DFT results

compound & space group & case & theory & d$_{NN}$(As–S) at q = +1 [Å] & off-centre displacement of the As atom at charge +1 [Å] & d$_{NN}$(As–S) at q = -1 [Å] & off-centre displacement of the As atom at charge -1 [Å] \\
\hline
Ge4SeS3 & P-1 & As on Ge's site, an ordered alloy, on the 2i site with 2 S + 1 Se neighbours at a mean 2.47 Å & DD-RSH-CAM & 2.28 & 0.21 & 2.32 & 0.82 \\